Computed values

At the RPBE on rescaled r²SCAN geometries level, F_i in VC (Fm-3m) (F_C plus the kicked-out C atom, p_HF = p_H2 = 1 bar, competing compounds not considered) (remark: not checked against measurements; run without spin, though r2SCAN would give the crystal moments) shows a log10 of the fluorine solubility (atoms per host atom) at 100 °C of -42.9, a log10 of the fluorine solubility (atoms per host atom) at 400 °C of -25.5 and a log10 of the fluorine solubility (atoms per host atom) at 800 °C of -17.3. At the r²SCAN level, F_i in AlTa2C (P63/mmc) (in 1 bar HF + 1 bar H2, provided no compound precipitates) (remark: not checked against measurements) shows a log10 of the fluorine solubility (atoms per host atom) at 100 °C of -10.0, a log10 of the fluorine solubility (atoms per host atom) at 400 °C of -7.6 and a log10 of the fluorine solubility (atoms per host atom) at 800 °C of -6.5.